Simulation summary

r2SCAN ΔSCF on r2SCAN+rVV10 geometries gives a P atom (bonded to 3 O and C) of intact adsorbed BuPO3H2 on amorphous SiO2 with 4.1 F per nm² (coverage 0.69 per nm²) (remark: its lab check passed, but had no case like this; one small patch, and a learned potential made the glass; the surface is metastable, as it has a lower form) a P 2p3/2 binding energy (referenced to the vacuum level of the adsorbate-free surface, calibrated to one measured line) of 140.92 eV.